## MgCu2SnSe2S2 (P222), 2 + 2 superlattice
DFT-r2SCAN results
strong-absorption onset (α = 10 μm⁻¹): 1.351 eV
R(589 nm): 22.81 %
n at 589 nm: 2.639
optical extinction coefficient at a wavelength of 589 nm: 0.658
n at 193 nm: 2.508
optical extinction coefficient at a wavelength of 193 nm: 1.561

## BaCa2Zn2CdIn (No. 166), 2 + 2 superlattice
DFT-PBEsol results
calculated Eg: 0.00 eV

## SnGeSi2C2 (No. 119), 1 + 1 superlattice
vdW-DF2 results
average volume per atom: 17.8 Å³/atom

## Cr3Sn (No. 223)
DFT-HSE06 results
DOS near EF (about ±0.4 eV): 0.613 states/eV per atom

## RbKAgP (Ama2)
PBEsol+D3(BJ) results
remark: doubtful: it includes the strain energy of another functional's geometry
heat of formation: -0.31 eV/atom

## Fe3Ni3C2 (No. 149), 2 + 2 superlattice
PBEsol+DMFT results
largest lasting magnetic moment of any d shell in the paramagnetic regime: 1.050 Bohr magnetons
maximum equal-time d-shell moment: 2.037 Bohr magnetons
mass enhancement factor: 2.293

## NaTmSe2 (No. 166)
DFT-HSE06 results
highest spin moment of any atom: 1.957 Bohr magnetons

## NiPdAl (No. 125), 2 + 2 superlattice
vdW-DF3-opt1 results
DOS near EF (about ±0.4 eV): 0.562 states/eV per atom

## B1 PbS
GAM results
calculated Eg: 0.94 eV
lab value: band gap 0.4 eV (298 K)

## MgCuAgSnTe4 (P222), 1 + 1 superlattice
DFT-r2SCAN results
mean Ag–neighbor distance (4 nearest neighbors): 2.766 Å

## HfSSe, 2D sheet
rev-vdW-DF2 results
heat of formation: -1.48 eV/atom

## Zn4S2TeSe (No. 17), 2 + 2 superlattice
Stillinger-Weber (force field) results
average volume per atom: 22.8 Å³/atom

## Ta5Ru (Cmmm)
DFT-HSE06 results
heat of formation: -0.25 eV/atom

## PbAt2, 2D sheet, two layers, parallel, At over a deeper At
rVV10 results
E_vac − E_VBM: 5.88 eV

## W2Pt2AlCu (P4mm), 1 + 1 superlattice
MACE-MPA-0 (machine-learned potential) results
Voigt–Reuss–Hill shear modulus: 59.11 GPa
VRH Young's modulus: 160.8 GPa
maximum phonon frequency at Γ (simulation cell): 259.0 cm^-1
isotropic Poisson ratio (VRH): 0.360
longitudinal acoustic velocity (polycrystalline average): 4.122 km s⁻¹
isotropic aggregate VS: 1.927 km s⁻¹

## HfTiFe8Zn2 (No. 115), 1 + 1 superlattice
v2-sregTM results
remark: doubtful
DOS near EF (about ±0.4 eV): 0.710 states/eV per atom
spin polarization near the Fermi level: -13.79 %